Crystal	Case	Method	Lowest Fe–OH2 Wiberg bond index	Maximum Fe–OH₂ Wiberg bond index
Fe(H<sub>2</sub>O)<sub>6</sub>²⁺ (aq)	octahedral, quintet	ωB97M-V/SMD//B3LYP-D4 with no outer waters	0.16	0.17